Computed values

When the reaction O-InMe2* + H2Se → O-InMe(SeH)* + CH4 (co-reactant's ligand exchange; following O-H* + InMe3 → O-InMe2* + CH4; the grafted In is bonded to one O and one OH of the surface) on α-cristobalite SiO2(101) with 4.9 single silanols per nm² (1.63 nm² cell) is calculated with HSE06-D3(BJ)//r²SCAN+rVV10 with a ωB97M-V cluster correction (remark: r2SCAN+rVV10 missed its lab check on barriers), the activation energy Ea measured from the adsorbed state is 0.87 eV, the TS energy relative to isolated reactants is 0.43 eV and the ΔE‡_rev (adsorbed products → TS) is 2.00 eV.
We ran harmonic transition-state theory on r²SCAN+rVV10//rev-vdW-DF2 on HCOOH* dissociation into HCO* and OH* on Ir(111) with 2.9 preadsorbed CH2CHCH2 per nm² (1.03 nm² cell) (remark: the same calculation in rev-vdW-DF2 missed its lab check on clean surfaces' barriers; any barrier to entering the layer is left out) and found that its log10 of the reactive sticking coefficient at 300 °C, neglecting site blocking by the layer is -0.1.
When the band of the rock of CH3 bonded to Si (the highest in wavenumber of 4 such; one mode per cell) at the reacting site after the step SiMe3(NMe2) → SiMe3* + NMe2* on bare (110) facet of InP (1.5 nm² cell) is calculated with PBEsol (remark: not checked against measurements; the product may have lower forms), the infrared intensity per cell for polarization perpendicular to the surface is 0.1 km/mol.
We ran HSE06 on Al on Ga's site next to Ti on Ga's site in β-Ga2O3 [C2/m] (charge 0, spin 1/2, on the Ga site with 6 O at a mean 2.00 Å and the Ga site with 6 O at a mean 2.00 Å, about C1 symmetry, nucleus: Ga with 4 O at 1.83 to 1.87 Å, 3.29 Å from the atom with the most spin) (remark: the sign means little, as η is near 1) and found that its ⁶⁹Ga nuclear quadrupole coupling eQV_zz/h is 15.6 MHz and its EFG asymmetry (Vxx − Vyy)/Vzz is 0.94.
We ran r2SCAN on interstitial Ru in amorphous TiSi2O6 (charge -1, mean over cells' lowest sites) (remark: a learned potential made the glass) and found that its Bader charge on the Ru atom is 0.23 e and its net magnetic moment (spin) is 1 μ_B.
When initially bare wurtzite ZnO(10-10), after adsorbing 3.0 HCl per nm² (1.34 nm² cell) is calculated with r²SCAN+rVV10, the vacuum-level shift ΔE_vac from the unmodified surface, with the slab-interior potential as reference is 0.42 eV.
When the reaction Ta-N + HBr → Ta-Br + H-N of one molecule with one Ta-N bond in a-Ta3N5 (at one 2.04 Å bond picked as typical, with the attacked Ta bonded to 5 N, and the leaving N to 4 Ta at angles of 97°, 98° and 140° to the bond, in the product) is calculated with r²SCAN+rVV10 (remark: a learned potential made the glass; other bonds change too; the molecule splits at another bond first; the attacked bond doesn't fully break), the QTAIM charge of the attacked Ta center is 2.49 e, the Bader charge q(N) of the leaving atom is -1.57 e, the AIM charge on the bromine atom from the reactant molecule is -0.52 e and the q_Bader(transferred H) is 0.40 e.
When one impact of a neutral 25 eV He atom on amorphous Si3N4 bearing fluorine and NH in a rearranged geometry (incident along the normal, on a line that passes 1.77 Å from H 0.7 Å above the top and 1.30 Å from N at the top, slab at 0 K, depths below the host's highest atom, negative above it) is calculated with r²SCAN molecular dynamics (remark: one trajectory, not a mean; a learned potential made the glass), the depth coordinate of the projectile at time 11.9 fs is 0.72 angstrom, the depth coordinate of the projectile at time 13.1 fs is 0.90 angstrom, the depth coordinate of the projectile at time 27.5 fs is 2.05 angstrom, the depth coordinate of the projectile at time 42.1 fs is 0.83 angstrom, the depth coordinate of the projectile at time 55 fs is -0.43 angstrom and the depth coordinate of the projectile at time 70.4 fs is -2.41 angstrom.
When the surface reaction HfF4_ads → HfF3_ads + F_ads on HfN(100), Hf/N termination is calculated with optB88-vdW//rev-vdW-DF2 (remark: the same calculation in rev-vdW-DF2 missed its lab check), the forward barrier Ea,fwd, referenced to the adsorbed reactant is 1.20 eV and the apparent activation energy relative to the gas-phase reactant is -2.27 eV.
We ran r²SCAN+rVV10 on rescaled r²SCAN geometries on interstitial S in TiAl3 [I4/mmm] (most stable site, S next to 2 Ti and 4 Al, S taken from H2S with release of H2) (remark: not checked against measurements) and found that its solution energy E_sol excluding zero-point energy is 2.07 eV and its solution energy including r2SCAN zero-point energy is 2.00 eV.
When an ordered monolayer of the amine C4H11N (R-NH2 → RNH2*, R = butyl) on pristine (111) facet of Au is calculated with r²SCAN+rVV10 on rev-vdW-DF2 geometries (remark: not checked against measurements; without the herringbone reconstruction; a small difference, which magnifies errors; at one density or more, not every molecule is bonded to the surface), the ΔE_rxn per additional molecule for a coverage change from 3.92 to 4.58 nm⁻² (exothermic if negative) is 0.3 eV and the ΔE_rxn per additional molecule for a coverage change from 4.58 to 5.49 nm⁻² (exothermic if negative) is -1.7 eV.
We ran r²SCAN molecular dynamics on a recoiling O atom in GaInO4Zn (layered, Ga/Zn-ordered structure, axes b < a < c, bonded to 2 Ga and 2 Zn, 182-atom cell at 0 K, kicked along [0.39 -1 -0.17], 62° from pointing at a bonded neighbour, on a line that passes 0.5 Å from the O atom 4.2 Å ahead, one trajectory after a recoil of 14.3 eV) and found that its number of surviving Ga vacancies is 0.00, its number of surviving In vacancies is 0.00, its number of surviving O vacancies is 1, its number of surviving Zn vacancies is 0.00, its residual misplaced atom count (interstitial, shifted or anti-site) is 2 and its N_repl (same-species replacements) is 0.00.
When the uptake of one F⁻ by [CeF4(H2O)3]⁻ in aqueous solution, yielding [CeF5]²⁻ + 3 H2O is calculated with ωB97M-V/SMD//B3LYP-D4 with no outer waters (remark: this method missed its lab check; the method's mean absolute error on like measurements is 9.3 log units), the log stability constant (log₁₀ K) at 25 °C is 11.6 and the standard Gibbs free energy of reaction at 25 °C is -66.1 kJ mol⁻¹.
When the reaction CoCp(CO)2* → CoCp(CO)* + CO* on Si-terminated CoSi2(111) precovered with 6.1 I per nm² (1.49 nm² cell) is calculated with RPBE//rev-vdW-DF2 (remark: the layer rearranges into a higher form than its reference, and a lower one may exist; the search may have missed a lower arrangement of the layer), the apparent activation energy relative to the gas-phase reactant is 3.86 eV.
When an O atom (neighbours Ga at 1.90 Å (which has 4 O), Ga at 1.93 Å (4 O), Zn at 2.04 Å (4 O), In at 2.33 Å (5 O); 3.16 Å from the defect) at an O vacancy (charge 0; the missing O was bonded to 2 In and 2 Zn; nearest metals In at 1.5 Å, Zn at 1.8 Å, Zn at 2.2 Å, Ga at 3.0 Å and In at 3.1 Å) in amorphous In-Ga-Zn-O (In:Ga:Zn = 1:1:4) (1 eV broadening, energy scale calibrated to ZnO's measured peak) is calculated with r²SCAN with half a core hole (remark: not checked against measurements; a learned potential made the glass), the O K-edge absorption intensity at the top of peak 1 of 2 (as a cross section) is 1.05 Mb and the O K-edge XANES peak height (absolute cross section, 2nd of 2 peaks) is 1.08 Mb.
We ran r²SCAN+rVV10 on Ni_2/TiC(100) (clean surface) (lowest form found, unreacted with the surface) (remark: this method missed its lab check) and found that its binding energy per atom relative to isolated adatoms (positive = bound) is 0.31 eV, its energy required to detach a single atom from the cluster onto the bare surface as an isolated adatom is 0.62 eV, its E/atom above the bulk metal is 1.28 eV and its E_bind per atom, free-atom reference (positive = stable) is 3.57 eV.